Calculated properties

Pt2AuZn3 (P4/mmm) (at 3 GPa) was studied in AM05, where its calculated band gap equals 0.0 eV.
Within r2SCAN, Ag<sub>2</sub>NiCu (P4/mmm, no. 123) is found to have a calculated band gap of 0.0 eV.
Mo<sub>2</sub>RhPt (P4/mmm, no. 123) was studied in HSE06, where its calculated band gap equals 0.0 eV.
K<sub>2</sub>YBiSe<sub>4</sub> (P2/m, no. 10) was studied in HSE06, where its calculated band gap equals 2.5 eV.
Ba2LaBiO6 (C2/m) was studied in DD-RSH-CAM, where its calculated band gap equals 4.7 eV. As measured, it has an optical gap of 1.77 eV (monoclinic double perovskite, powder, diffuse reflectance).
rutile tin(IV) oxide (P4<sub>2</sub>/mnm, no. 136) (under biaxial strain of +2% in the (100) plane, other dimensions fixed) was studied in HSE06, where its calculated band gap equals 2.3 eV. As measured, unstrained SnO2 (rutile, P42/mnm) has a band gap of 3.54 eV (298 K, direct).
Within HSE06, SrGa<sub>2</sub>Se<sub>2</sub>Te<sub>2</sub> (Cccm, no. 66) is found to have a calculated band gap of 1.9 eV.
CsRbPb<sub>2</sub>Cl<sub>6</sub> (Pmn2<sub>1</sub>, no. 31) was studied in DSH, where its calculated band gap equals 5.4 eV.